Simulation summary

α-SiO2(0001) (quartz) with 9.7 geminal Si–OH groups per nm², N atom (in C12H31N4W; bonded to C and W; N-C 1.45 Å, N-W 1.76 Å) of reacted W(NtBu)2(NMe2)2 (turned into C12H31N4W (with H from the slab, on O)), adsorbed at a surface density of 0.70 × 10¹⁴ per cm² by PBEsol ΔSCF on r2SCAN+rVV10 geometries (remark: its lab check passed, but had no case like this; other products may be lower) => N 1s core ionization energy (relative to the vacuum level of the surface with no adsorbate, calibrated using one experimental peak) 402.81 eV
Rh (#225), substitutional Sb solute on the Rh site at a coherent (111) twin boundary by r2SCAN (remark: this method missed its lab check) => change in fault energy per 1% of sites, estimated for a dilute random solid solution -3.6 mJ/m²
Al(111) slab, initially bare, with S surface coverage of 14.5 atoms per square nanometre, 0.83 nm² slab cell by r2SCAN+rVV10 (remark: a rebuilt layer, which a real surface needn't reach) => initial-state mean Bader charge of the surface aluminum atoms that go on to bond 1 added S 0.01 e, mean Bader charge of surface Al bonded to 1 added S, after modification 0.49 e, mean d(Al–Al) of intact back bonds, pre-modification, surface Al receiving 1 added S 2.840 Å, avg. Al-Al back bond length, modified surface, intact bonds, surface Al with 1 added S 2.861 Å
molybdenum phosphide MoP (#187), freestanding NW (wire axis ∥ [0001], D = 0.59 nm), 6 atoms/cell, cell formula Mo3P3, 300 K, I ∥ wire axis by RPBE on rescaled r2SCAN geometries (remark: not checked against measurements; very sensitive to the Fermi level) => Sharvin conductance 1.07 G₀, Sharvin conductance per unit area 0.300 ×10¹⁵ S/m², area-normalized ballistic conductance relative to bulk 0.407, relative conductivity σ/σ_bulk (constant-τ approximation, same τ for both) 0.504
a-InGaZnO4 model prepared by cooling at 270 K/ps, Ga atom (bonded to 4 O at 1.79 to 1.89 Å) (the higher in coupling of 2 such), pristine structure from quench run 2 by HSE06 on r2SCAN geometries (remark: such values missed their lab check; a learned potential made the glass; the sign means little, as η is near 1) => ⁷¹Ga C_Q 24.4 MHz
amorphous HfO2 surface bearing 6.7 OH groups per nm², reaction O-[C4H12NSi]* + HfCp(NMe2)3 → O-Hf(C5H5)(NMe2)2* + [C4H12NSi]NMe2 (HfCp(NMe2)3 = (cyclopentadienyl)tris(dimethylamido)hafnium) at a full inhibitor layer of bis(dimethylamino)dimethylsilane (bound by SiMe2(NMe2)2 + H* → SiC4H12N* + C2H7N; 1.7 per nm²), less one molecule per cell,, in-plane cell area 1.19 nm² by HSE06-D3(BJ)//r2SCAN+rVV10 (remark: not checked against measurements; from a constrained structure, not a true saddle; one patch of a glass that a learned potential made) => transition-state energy relative to the separated reactants 0.55 eV, activation barrier relative to the adsorbed state 2.25 eV
gas-phase reaction ZnCl2(C2H4) → ZnCl2 + C2H4 by a collision-limit estimate on r2SCAN-D4//PBE0-D3(BJ) (remark: not checked against measurements; a ligand is only loosely held; at the collision or kT/h limit) => upper bound on log10(k∞/s⁻¹) at 400 °C 13.1
anatase TiO2 with 4 F for O and 1 Ti vacancy in 16 formula units, lowest arrangement found, stress-free, space group C2, the ideal anatase cell's axes a ≤ b by PBEsol (remark: not checked against measurements) => lattice constant a 3.788 Å, lattice constant b 3.788 Å, lattice constant c 9.471 Å, formula-unit volume 33.97 Å^3, largest absolute difference between a cell angle and 90° 0.1 deg
a free-standing (100) film of 6 cation layers cut from monoclinic (P21/c) ZrO2, 1×2 cell, bare by HSE06 on r2SCAN+rVV10 geometries (remark: not checked against measurements; the k-mesh can miss a band edge) => depth of the bulk conduction band minimum below the mean vacuum level of the two faces 3.30 eV
H-passivated Si(100)-2×1 with each dimer atom bonded to one H, Si3H8 adsorbed, in-plane cell area 1.18 nm² by optB88-vdW//r2SCAN+rVV10 (remark: not checked against measurements) => adsorption energy for molecular (undissociated) adsorption, negative if favorable -0.59 eV
atomic H adsorbed on Si-terminated tetragonal MoSi2(112) precovered with 14.5 O per nm², 1.24 nm² cell by r2SCAN+rVV10//rev-vdW-DF2 (remark: the same calculation in rev-vdW-DF2 missed its lab check on clean surfaces; the surface itself rearranges; the layer has a lower arrangement that the search missed; may include a further rebuilding of the surface) => formation energy referenced to gas-phase H2 -0.57 eV, ΔΔE_ads vs. clean surface (positive = weaker binding) 0.05 eV
3C polytype of SiC (F-43m) with bismuth substituting for 3.12% of the silicon at a dopant density of 1.5×10²¹ cm⁻³, regularly spaced neutral dopants, constrained to the pristine r2SCAN cell, no SO coupling by HSE06 on r2SCAN geometries (remark: not checked against measurements) => penetration of the Fermi level into the rigid conduction band of the undoped host filled with as many electrons 0.658 eV, DOS(EF) of the pristine host under equivalent rigid-band electron doping 3.9e+21 per eV per cm³
gas-phase ion-pair formation e⁻ + GaMe2(NH3) → GaMe2⁻ + NH3⁺ + e⁻ by ωB97M-V//ωB97X-D3(BJ) (remark: not checked against measurements) => 0 K thermochemical threshold energy 9.67 eV
bare Cu(111), HCOOH adsorbed, 0.88 nm² cell by transition-state theory on optB88-vdW//r2SCAN+rVV10 (remark: not checked against measurements) => activation energy for molecular desorption from the Arrhenius equation at 250 °C 0.37 eV, common logarithm of k_des in s⁻¹ for the molecularly adsorbed species leaving intact at 150 °C 11.5, common logarithm of k_des in s⁻¹ for the molecularly adsorbed species leaving intact at 250 °C 12.4, common logarithm of k_des in s⁻¹ for the molecularly adsorbed species leaving intact at 350 °C 13.0
HBr on hydroxylated β-Ga2O3(010) (5.8 terminal and 5.8 bridging OH per nm²), coverage 0.73 per nm², reacted: split into Br (on Ga) and H (on O), 1 Br-H bond opened by HSE06-D3//r2SCAN+rVV10 (remark: not checked against measurements; other products may be lower) => adsorption energy with surface reaction, referenced to the gas-phase molecule (exothermic negative) -1.56 eV
V_Ti on the Si/Ti-terminated (10-10) surface of Mn5Si3-type Ti5Si3, bulk-terminated, minimum-surface-energy termination by PBEsol (remark: the same calculation in r2SCAN missed its lab check on pure metals' adatoms) => diffusion barrier Em along [001] 0.76 eV, Q∥ (E_f + Em) for diffusion parallel to [001], stoichiometric crystal at 300 °C 2.53 eV
Cs_i in amorphous SiO2, in the +1 charge state, mean over the most stable site of each cell by r2SCAN (remark: this method missed its lab check; a learned potential made the glass) => shortest interatomic distance from Cs 3.23 Å
α-GaN, F-Sn pair (F_N–Sn_Ga), charge +1, atom: Sn with 3 N at 2.12 Å and 1 F at 2.75 Å, part of the defect by r2SCAN ΔSCF (remark: such values missed their lab check, which had only other elements) => Sn 3d core-level shift with respect to Sn_Ga in the +1 charge state -1.12 eV, Sn 3d BE shift due to initial-state effects, relative to the Sn-on-Ga defect at q = +1 -0.87 eV, final-state contribution to the Sn 3d core-level shift relative to Sn on the Ga site in charge state +1 -0.25 eV
hydroxylated α-Al2O3(0001), with 15.3 bridging OH per nm², reaction O-H* + SiH4 → O-SiH3* + H2 (first ligand exchange), 1.37 nm² cell by transition-state theory on rev-vdW-DF2//r2SCAN+rVV10 (remark: r2SCAN+rVV10 missed its lab check on barriers) => decadic logarithm of the rate per available site in 1/s, from the gas phase over the barrier, at 1 Torr and 100 °C -13.5, decadic logarithm of the rate per available site in 1/s, from the gas phase over the barrier, at 1 Torr and 200 °C -10.2, decadic logarithm of the rate per available site in 1/s, from the gas phase over the barrier, at 1 Torr and 300 °C -8.1, decadic logarithm of the rate per available site in 1/s, from the gas phase over the barrier, at 1 Torr and 400 °C -6.5, log10 k_ads→TS (k in s⁻¹) at 100 °C -7.0, log10 k_ads→TS (k in s⁻¹) at 200 °C -3.1
the gas-phase dissociative ionization e⁻ + CF3CH2OCF2CHF2 → CF3CH2OCF2 + CHF2⁺ + 2 e⁻, parent molecule: 1,1,2,2-tetrafluoroethyl 2,2,2-trifluoroethyl ether by ωB97M-V//ωB97X-D3(BJ) => 0 K thermochemical threshold energy 12.67 eV
gas-phase ion-pair formation e⁻ + GeH2Et → GeH2⁻ + C2H5⁺ + e⁻ by PBE0-D3(BJ)//ωB97X-D3(BJ) (remark: not checked against measurements) => 0 K thermochemical threshold energy 9.05 eV
lone palladium adatom on suspended monolayer 1H-MoS2 with one oxygen dopant replacing an S atom of the upper face, activated state for permeation through the membrane by r2SCAN+rVV10 (remark: the top is a crossing of two electronic states) => atom height above the monolayer mid-plane -0.26 Å, Bader charge of Pd 0.03 e, r_min(Pd–S) 2.28 Å, r_min(Pd–Mo) 2.41 Å, structural deformation energy of the sheet 7.06 eV
a-In-Zn-O (cation ratio In:Zn = 5:1), H atom (neighbours In at 1.87 Å (which has 4 O), In at 2.11 Å (5 O), In at 2.19 Å (5 O); nearest O at 2.54 and 2.57 Å) at an O vacancy holding two H (charge +1; as two H on metals; the missing O was bonded to 3 In; nearest metals In at 2.1 Å, In at 2.1 Å, In at 2.2 Å, Zn at 3.3 Å and Zn at 3.4 Å) by LAK on r2SCAN geometries (remark: a learned potential made the glass; the structure isn't a minimum in HSE06; this form is never the stable one in HSE06) => A_iso(¹H) 6.2 MHz, smallest-magnitude principal value of the ¹H hyperfine tensor 4.0 MHz, principal value of A(¹H) with the second-largest magnitude 5.1 MHz, ¹H hyperfine interaction along the principal axis of strongest coupling 9.6 MHz
zinc blende Al0.75Sc0.25N with Lu on 2.08% of the cation sites, stress-free, one quasi-random Al35Sc12LuN48 cell by PBEsol (remark: not checked against measurements) => a 4.509 Å
intermediate of the gas-phase silylation WH2Cp2 + SiH4 → WH2(SiH3)Cp + CpH, singlet, with only the breaking W–C and forming W–Si bonds present among the reacting bonds by PBE0-D3(BJ)//ωB97X-D3(BJ) (remark: not checked against measurements; strong spin-orbit coupling is left out) => enthalpy minus the summed enthalpies of the isolated reactants, all at 298 K 79.4 kJ/mol
pristine GaAs (110) facet, surface As atom (bonded to 3 Ga, and to Mo of the adsorbate; 0.3 Å below the adsorbate-free surface's top heavy atom) beside the adsorbed product of the step MoO2Cl2 → MoO2Cl* + Cl*, adsorbed at a surface density of 0.74 × 10¹⁴ per cm² by HSE06 ΔSCF on r2SCAN+rVV10 geometries (remark: its lab check passed, but had no case like this; its calibration, in a metal, may not carry over; the product may have lower forms) => As 3d5/2 core ionization energy (relative to the vacuum level of the surface with no adsorbate, calibrated using one experimental peak) 46.36 eV
NiSi (Pnma), Ga on Si's site by PBEsol + defect scattering theory (remark: not checked against measurements) => isotropic average of the dilute-limit defect resistivity per at.% 1.12 μΩ cm per at.%
3C-SiC (#216), Ru substituting for Si, 1e20 neutral defects per cm³ at 300 K, in the relaxation time approximation by PBEsol (partly with r2SCAN force constants) + T-matrix and Boltzmann transport (remark: the same calculation in r2SCAN missed its lab check; may not be converged in the phonon mesh; from a small supercell, whose images affect the defect strongly) => vibrational frequency below which modes carry 50% of the phonon heat flux 2.9 THz, cutoff phonon mean free path for 50% accumulation of κ_lat 410 nm
gas-phase reaction CoCl2(tmeda) + H2O → CoCl(OH)(tmeda) + HCl, tmeda: tetramethylethylenediamine by ωB97M-V//PBE0-D3(BJ) (remark: not checked against measurements) => molar enthalpy of reaction, Δ_rH_m, at 298 K 100.1 kJ/mol, Gibbs free energy change of the reaction at 298 K and 1 bar 99 kJ/mol, Gibbs free energy change of the reaction at 500 K and 1 bar 97 kJ/mol, Gibbs free energy change of the reaction at 700 K and 1 bar 95 kJ/mol
cubic InP (#216), P vacancy, spin magnetic moments of 0 and 1 μB in charge states +3 and +2, respectively by HSE06 (remark: one charge is never the lowest (negative U); such barriers missed their lab check, and real ones can be far lower) => activation barrier for capture of an electron at charge +3, Marcus model 0.08 eV, classical barrier to hole trapping by the defect in charge state +2, from configuration-coordinate curves 0.00 eV, Eb (Marcus), hole capture, q = +2 0.00 eV
gaseous AsF2Br⁺, doublet, cation of: bromodifluoroarsine by ωB97X-D3(BJ) => arsenic–fluorine distance (centre to ligand) 1.670 Å, R_As–Br 2.234 Å, bond angle ∠(Br–As–F) 109 deg, θ(F–As–F) 102 deg
Y-Hg compound YHg3 (#194), structure optimized with r2SCAN by r2SCAN with spin–orbit coupling => ⟨vF⟩ 6.93 ×10⁵ m/s